First-principles data

PBE0-D3(BJ)//ωB97X-D3(BJ) predicts that the neutral I loss channel in DEA to gaseous NI3 leaving NI2⁻ as a loosely bound complex (remark: not checked against measurements) has a reaction threshold energy from thermochemistry at 0 K of -1.53 eV.
r²SCAN with half a core hole predicts that an O atom (neighbours Ga at 1.80 Å (which has 4 O), Ga at 1.85 Å (4 O), In at 2.24 Å (6 O)) in amorphous InGaZnO4 (cooled at 270 K/ps) (defect-free, quenched sample 2, 1 eV broadening, energy scale calibrated to ZnO's measured peak) (remark: not checked against measurements; a learned potential made the glass) has a σ_peak (O K-edge absorption, 1st of 2 peaks) of 1.22 Mb and an oxygen K-edge photoabsorption cross section at peak 2 of 2 of 0.84 Mb.
r²SCAN-D4/SMD//B3LYP-D4 with no outer waters predicts that the aqueous equilibrium [In(H2O)6]³⁺ + C4H5NO4²⁻ ⇌ [In(C4H5NO4)(H2O)3]⁺ + 3 H2O (ligand, in any protonation state: L-aspartate) (remark: the same calculation in ωB97M-V/SMD missed its lab check; the method's mean absolute error on like measurements is 8.8 log units) has a log10 of the complex formation constant at 25 °C of 28.4.
r²SCAN-D4//ωB97X-D3(BJ) predicts that dissociative electron ionisation of isolated Zn(CF3) (products: Zn⁺, CF3, 2 e⁻) (remark: not checked against measurements) has a reaction threshold energy from thermochemistry at 0 K of 10.18 eV.
rev-vdW-DF2 with HSE06 band edges gives a boron-for-zirconium substitution in ordered Hf0.5Zr0.5O2 (space group P-1, #2) (ordered alloy, elemental reference states for all atomic chemical potentials) (remark: not checked against measurements) a formation energy for EF in the middle of the band gap of 5.27 eV and a favoured charge state with the Fermi energy at the middle of the band gap of -1 e.
r²SCAN+rVV10 predicts that a C atom (in C5HF6O2; bonded to 3 F and C; one of 2 alike) of reacted hexafluoroacetylacetone (enol) (split into C5HF6O2 (on Al) and H (on O)) on bare α-Al2O3(0001) (coverage 0.73 per nm²) (remark: other products may be lower) has a smallest bond length d(C–F) of 1.33 Å, a max. C-F bond distance of 1.35 Å, an interatomic distance between bonded C atoms of 1.55 Å and a z − z(top heavy atom of the adsorbate-free surface) of 3.3 Å.
RPBE//r²SCAN+rVV10 gives the reaction HF(g) → F(surface) + 1/2 H2(g) on initially bare Cu(111), after adsorbing 4.6 F per nm² (0.66 nm² cell) (remark: r2SCAN+rVV10 missed its lab check) a mean reaction energy between zero coverage and this coverage of 0.26 eV.
ωB97M-V//ωB97X-D3(BJ) predicts that the gas-phase dissociation MoCl5(NHtBu)⁻ (in loosely held pieces) → MoCl5⁻ + NHtBu (remark: not checked against measurements; far from the other functionals) has a ΔE_diss(0 K) of 2.16 eV.